Computed values

Within r²SCAN, Li2AlF5 (space group C2/m) is found to have a Debye mean of the sound speeds of 3.77 km/s, a highest sound speed in any direction of 8.29 km/s, a lowest sound speed in any direction of 2.81 km/s, an acoustic impedance of a polycrystal of 16.4 MRayl and a least lattice thermal conductivity at 300 K by Cahill's model of 1.26 W/(m K).